* TiPtCuIn in #216: DFT-r2SCAN In 5s orbital occupancy per atom 1.2, In 5s-band center vs. EF (occupied states) -6.88 eV, In 5p orbital occupancy per atom 2.7, In 5p-band center vs. EF (occupied states) -3.61 eV
* Ba2InGaO5 in #74: DFT-r2SCAN Ba 5p orbital occupancy per atom 5.9, Ba 5p-band center vs. VBM (occupied states) -11.01 eV, In 5s orbital occupancy per atom 0.6, In 5s-band center vs. VBM (occupied states) -5.23 eV, In 5p orbital occupancy per atom 0.8, In 5p-band center vs. VBM (occupied states) -3.21 eV
* Cs3NaNp2S6 in #12: r2SCAN+rVV10 Cs 5p orbital occupancy per atom 5.9, Cs 5p-band center vs. VBM (occupied states) -8.43 eV, Np 6d orbital occupancy per atom 2.3, Np 5f orbital occupancy per atom 3.9, Np 5f-band center vs. VBM (occupied states) -0.69 eV, S 3p orbital occupancy per atom 4.8
* Sc2Pd8P in #71: DFT-r2SCAN Sc 3d orbital occupancy per atom 1.7, Sc 3d-band center vs. EF (occupied states) -2.65 eV, Pd 4d orbital occupancy per atom 9.3, Pd 4d-band center vs. EF (occupied states) -3.07 eV, P 3p orbital occupancy per atom 3.5, P 3p-band center vs. EF (occupied states) -5.02 eV
* Pd6BAs2 in #14: DFT-r2SCAN As 4p orbital occupancy per atom 3.4, As 4p-band center vs. EF (occupied states) -4.69 eV
* KFeB4O6F3 in #14: r2SCAN+U O 2p orbital occupancy per atom 5.0, O 2p-band center vs. VBM (occupied states) -5.16 eV, F 2p orbital occupancy per atom 5.6, F 2p-band center vs. VBM (occupied states) -5.49 eV
* KMn2O4 in #2: r2SCAN+U K 3p orbital occupancy per atom 5.9, K 3p-band center vs. VBM (occupied states) -13.33 eV, Mn 3d orbital occupancy per atom 4.9, Mn 3d-band center vs. VBM (occupied states) -4.47 eV, O 2p orbital occupancy per atom 5.0, O 2p-band center vs. VBM (occupied states) -3.86 eV
* PbMnO3 in #13: r2SCAN+U+rVV10 O 2p orbital occupancy per atom 4.9, O 2p-band center vs. EF (occupied states) -4.33 eV
* SbCl3 in #62: r2SCAN+rVV10 Sb 5s orbital occupancy per atom 1.9, Sb 5s-band center vs. VBM (occupied states) -6.86 eV, Sb 5p orbital occupancy per atom 2.0, Cl 3p orbital occupancy per atom 5.4, Cl 3p-band center vs. VBM (occupied states) -1.77 eV
* SrPd2GaAl in #129: DFT-r2SCAN Al 3p orbital occupancy per atom 2.2, Al 3p-band center vs. EF (occupied states) -2.88 eV
* ZrNiRhCu in #47: DFT-r2SCAN Cu 3d orbital occupancy per atom 9.7, Cu 3d-band center vs. EF (occupied states) -3.80 eV
* SrPd2ZnGa in I-4m2: DFT-r2SCAN Ga 4p orbital occupancy per atom 2.5, Ga 4p-band center vs. EF (occupied states) -2.93 eV